crystal, case, functional, remark, ratio of the proton's diffusivity to the deuteron's (at 100 °C), ratio of the proton's diffusivity to the deuteron's (at 200 °C), ratio of the proton's diffusivity to the deuteron's (at 300 °C), ratio of the proton's diffusivity to the deuteron's (at 400 °C)
hydrogen interstitial (H_i) in a-In-Si-Zn-O with In:Si:Zn = 3:1:2, "145-atom cell, configuration 5", r2SCAN + transition-state theory, a learned potential made the glass; not checked against measurements, 2.4, 1.9, 1.7, 1.6